Simulation summary

Within GGA-PBEsol, intermetallic Ni5Ag3 (#25) is found to have a density of states within about 0.2 eV of the Fermi energy of 1.292 states/eV per atom, a spin polarisation in the vicinity of the Fermi level of -66.66 % and a largest local magnetic moment (spin contribution) of 0.580 μ_B.
Within MS0, YFeGe (P4/nmm) (remark: doubtful: the cells may be in different spin or electronic states, so their differences needn't come from the stated change) is found to have a density of states within about 0.2 eV of the Fermi energy of 0.737 states/eV per atom.
Within LDA (VWN), intermetallic LaIr2Zn2 (#139) is found to have a density of states within about 0.2 eV of the Fermi energy of 0.441 states/eV per atom.
Lu2FeO4 (lutetium iron oxide) (#139) (cell parameters taken from La2FeO4) was studied in r²SCAN, where its density of states within about 0.2 eV of the Fermi energy equals 0.243 states/eV per atom, its spin polarisation in the vicinity of the Fermi level equals -57.61 % and its largest local magnetic moment (spin contribution) equals 3.367 μ_B.
Within DFT-LDA, YRh2P2 (yttrium rhodium phosphide) (#129) (+2% axial strain along [001] at fixed cross-section) is found to have a density of states within about 0.2 eV of the Fermi energy of 0.500 states/eV per atom.
intermetallic Pd3NiZn2 (#123) was studied in r²SCAN, where its density of states within about 0.2 eV of the Fermi energy equals 0.439 states/eV per atom, its spin polarisation in the vicinity of the Fermi level equals -38.22 % and its largest local magnetic moment (spin contribution) equals 0.867 μ_B.
WGaP (tungsten gallium phosphide) (#5) was studied in r²SCAN, where its density of states within about 0.2 eV of the Fermi energy equals 0.269 states/eV per atom.
Within GGA-PBEsol, intermetallic Ni2AgAl4 (#166) is found to have a density of states within about 0.2 eV of the Fermi energy of 0.439 states/eV per atom, a polycrystalline shear modulus in the Voigt-Reuss-Hill approximation of 25.09 GPa, an E_VRH of 69.57 GPa, an elastic modulus C11 of 114.5 GPa, an elastic modulus C12 of 92.67 GPa and an elastic modulus C13 of 83.56 GPa.